{"formula": "orthorhombic MgCdV2O7", "sg": "Ima2", "xc": "PBE+U", "largest spin moment on one atom [μB]": 0.000}
{"formula": "rhombohedral Fe2Ni5", "sg": "R-3m", "case": "+0.75% biaxial strain in the (11-20) plane", "xc": "GGA-PBEsol", "density of states within about 0.2 eV of the Fermi level [states/eV per atom]": 1.369, "spin polarisation near the Fermi level [%]": -57.47, "largest spin moment on one atom [μB]": 2.384, "energy relative to the unstrained cell [meV/atom]": 1.368, "mean in-plane stress, positive in tension [GPa]": 2.827}
{"formula": "rhombohedral ordered AlAs0.5Sb0.5", "sg": "R3m", "case": "-2% uniaxial strain along [11-20]", "xc": "r²SCAN", "lattice constant a [Å]": 4.190, "lattice constant c [Å]": 20.67, "density [g/cm³]": 4.027, "mean distance to the nearest neighbour [Å]": 2.510, "shortest distance from Al to its first shell of neighbours [Å]": 2.463, "longest distance from Al to its first shell of neighbours [Å]": 2.666}
{"formula": "monoclinic CoGe", "case": "+4.5% shear strain between [010] and [100]", "xc": "GGA-PBE", "density of states within about 0.2 eV of the Fermi level [states/eV per atom]": 0.578, "energy relative to the unstrained cell [meV/atom]": 8.268, "shear stress [GPa]": 4.380}